DFT results

With DFT-LDA, we obtain for Pca21-phase HfO2 with Zr on 75% of cation sites, the Zr dopants taking adjacent cation planes normal to the polar phase's c axis in succession (zero stress, Zr24Hf8O64 supercell, single domain, axis 1 ∥ long axis, axis 3 ∥ P (fluorite reference)) (remark: not checked against measurements) a stiffness matrix element C44 of 89 GPa, a stiffness matrix element C55 of 96 GPa and a stiffness matrix element C66 of 135 GPa.
Calculations on aluminum- and germanium-doped Pca2_1 ZrO2 with the two dopants on 6.25% and 3.12% of the cation sites respectively and 1.56% of the O sites vacant for charge compensation (at zero stress, single quasirandom Zr29Al2GeO63 supercell without domain walls, tensor axes: 1 long axis, 3 along P (P = 0 in fluorite)) with DFT (PBEsol) (remark: not checked against measurements; the polar phase is strongly distorted) yield a stiffness matrix element C44 of 63 GPa, a stiffness matrix element C55 of 29 GPa and a stiffness matrix element C66 of 78 GPa.